HSE06 hybrid DFT gives Ge on In's site next to Zn on In's site in bixbyite In2O3 (Ia-3) (charge +1, spin 1/2, on the In site with 6 O at a mean 2.18 Å and the In site with 6 O at a mean 2.19 Å, about C1 symmetry, nucleus: In with 6 O at 2.14 to 2.26 Å, 4.71 Å from the atom with the most spin) (remark: a lower, rearranged state exists; the isotropic part lacks core polarization) a ¹¹⁵In hyperfine A-tensor eigenvalue with the smallest absolute value of -94.4 MHz, an intermediate-magnitude principal value of the ¹¹⁵In hyperfine tensor of -103 MHz and a ¹¹⁵In HFC tensor principal value of greatest magnitude of -104 MHz.
HSE06 hybrid DFT predicts that the In–Mn complex (In_Ga–Mn_Ga) in wurtzite GaN (P63mc) (charge -1, spin 5/2, about Cs symmetry, nucleus: In with 4 N at 2.08 to 2.11 Å, part of the defect, 3.21 Å from the atom with the most spin) (remark: the isotropic part lacks core polarization) has a ¹¹⁵In hyperfine A-tensor eigenvalue with the smallest absolute value of 7.30 MHz, an intermediate-magnitude principal value of the ¹¹⁵In hyperfine tensor of 8.34 MHz and a ¹¹⁵In HFC tensor principal value of greatest magnitude of 9.64 MHz.